Calculated properties

crystal, case, theory, remark, C_Q (e²qQ/h) of ¹⁷O [MHz], electric field gradient asymmetry parameter
"amorphous mixed oxide of indium, gallium and zinc in the atomic proportions 3:2:1", "O atom (bonded to 1 In and 2 Ga; 3.97 Å from the defect) at interstitial H (charge +1; as a hydroxyl; nearest metals Ga at 2.5 Å, In at 2.7 Å, Zn at 2.8 Å, Ga at 3.1 Å and In at 3.1 Å)", r2SCAN meta-GGA, such values missed their lab check; a learned potential made the glass; includes a lasting rearrangement of the glass, 4.80, 0.19